DFT results

r2SCAN run on V5B2Si in Fmmm, #69, Nb dopant on a vanadium site (Nb_{V}) (3-fold site), 1 of 20 replaced finished: density of states within about 0.4 eV of the Fermi level = 0.402 states/eV per atom